Within a mean-field microkinetic model on RPBE//rev-vdW-DF2 (worse than guessing on published processes), ABC-type thermal ALD of Ir on Ir(111) (A = Ir(EtCp)(CO)2, B = HI, C = H$_{2}$) (doses: 10 Pa for 2 s then 100 Pa for 10 s then 100 Pa for 10 s, with 5 s purges) (remark: this model missed its lab check; the precursor already loosens a ligand as it lands; the model has no sink for the precursor's carbon, so any that stays limits growth; unlimited, CVD-like growth from an endless supply of gas, with solid C favoured) is found to have a net Ir growth per cycle (400 °C) of 5.0 atoms/nm².
Within a mean-field microkinetic model on r2SCAN+rVV10//rev-vdW-DF2 (worse than guessing on published processes), thermal atomic layer deposition of IrSi on the silicon-terminated IrSi(011) surface (lattice parameters b < a < c) from IrCl3 followed by SiHCl3 and then H2 (doses: 10 Pa for 2 s then 100 Pa for 10 s then 100 Pa for 10 s, with 5 s purges) (remark: this model missed its lab check; growth from the precursor alone may be false; some by-products' volatility is assumed; saturation is unsure, as dense layers rebuild the surface; unlimited, CVD-like growth from an endless supply of gas, off the film's composition) is found to have a net Ir growth per cycle (300 °C) of 38 atoms/nm², a net Si growth per cycle (300 °C) of 2.5 atoms/nm², a net Ir growth per cycle (400 °C) of 1300 atoms/nm² and a net Si growth per cycle (400 °C) of 4.5 atoms/nm².